DFT results

crystal & space group & case & functional & remark & binding energy Eb between the vacancy and the Cl interstitial (zero-point vibrations omitted, positive if binding is favourable) [eV] & trapping energy of interstitial chlorine at the vacancy (positive if trapping is favourable, including r2SCAN zero-point energy) [eV] \\
\hline
Al3Sc & Pm-3m & Cl trapped at a vacancy of Sc, Cl next to 12 Al & r²SCAN+rVV10 on rescaled r²SCAN geometries & not checked against measurements & 2.62 & 2.63 \\